{"compound": "tetragonal Cu₂CdGeTe₄", "space_group": "I4̄2m, No. 121", "method": "r2SCAN+rVV10", "bulk modulus [GPa]": 54}
{"compound": "Lu7Ni2Te2", "space_group": "Imm2", "method": "r2SCAN", "bulk modulus [GPa]": 69}